| formula | symmetry | functional | calculated electronic band gap [eV] |
|---|---|---|---|
| CdZn<sub>2</sub>Se<sub>3</sub> | No. 186 | LDA+U | 0.75 |
| ZnGeO<sub>2</sub> | No. 129 | MS2 | 1.33 |